First-principles data

r2SCAN+rVV10 run on NaSr2InI6 (R3) finished: average QTAIM charge of Na = 0.87 e, average QTAIM charge of Sr = 1.55 e, average QTAIM charge of In = 0.64 e, average QTAIM charge of I = -0.77 e
r²SCAN run on intermetallic Cu5Ag2 (C2/m, No. 12) finished: interband ε_2 at 0.5 eV = 38, interband ε_2 at 0.75 eV = 17, interband ε_2 at 1 eV = 6.7, interband ε_2 at 1.25 eV = 3.3, interband ε_2 at 1.5 eV = 1.9, interband ε_2 at 2 eV = 5.9